First-principles data

When Ag4SeS (aguilarite, P21/c) is measured, the density is 7.586 g/cm³ (specific gravity of mineral).
Q: What does HSE06+D3 give for Ag4SeS [P21]?
A: The computed minimum direct band gap is 0.20 eV, the computed band-gap energy (incl. SOC) is 0.20 eV, the ρ_calc is 8.14 g/cc and the energy relative to competing phases is 9 meV atom⁻¹.

Q: What does r2SCAN meta-GGA give for BaYZrPdAu [Cmcm]?
A: The formation energy from the elements is -0.56 eV per atom.

Task: estimate the r2SCAN+rVV10 result for a KCuTe(11-24) slab [P63/mmc].
Answer: E_vac − E_VBM 3.70 eV

Task: estimate the r2SCAN meta-GGA result for BaMnSb2 [I4/mmm].
Answer: formation energy from the elements -0.81 eV per atom